compound & symmetry & case & functional & result \\
\hline
manganese aluminum silicide Mn2AlSi & No. 123 & As_{Si}, 1 in 8 & PBEsol & mean density of states in a window of roughly ±0.4 eV centred on E_F 0.933 states/eV per atom; electron spin polarization in an energy window around E_F -55.87 %; cell spin magnetic moment 18.96 μB; maximum local spin moment 1.211 μB \\
Hf4TiSe10 & P-3m1 & neutral Se vacancy (site 5 of 5), 45-atom cell, from the pure elements & PET-MAD-S 1.6+D3(BJ) (machine-learned potential) & ΔE_f 3.77 eV \\
intermetallic ScZr2Co & No. 62 & (100) facet, 12.3 Å film & PBEsol & mean density of states in a window of roughly ±0.2 eV centred on E_F 1.279 states/eV per atom \\
Mg2ZnSSe2 & No. 36 & Cu_{Zn}, 1 in 8 & HSE06 & a-axis lattice constant 12.28 Å; b 7.105 Å; lattice parameter c 6.602 Å; doped-site bond distance d_avg, averaged over the 4 nearest neighbours 2.389 Å; volumetric strain based on volume per atom -0.173 % \\